Calculated properties

We ran r²SCAN+rVV10 on Ba2BiScO6 [Fm-3m] and found that its net magnetization is 0.00 μ_B/atom.
We ran DFT-r2SCAN on HZO [Pm] and found that its net magnetization is 0.00 μ_B/atom.
When Lu2OsIr3B4 [C2] is calculated with DFT-r2SCAN, the net magnetization is 0.00 μ_B/atom.
We ran r²SCAN+U on Ra2NiRhO6 [Fm-3m] and found that its net magnetization is 0.00 μ_B/atom.